Calculated properties

Task: estimate the DFT (PBEsol) result for K₂HfCl₂Br₄ (space group C2/m, No. 12) (remark: doubtful).
Answer: hole mass (harmonic mean over directions) 1.448 m_e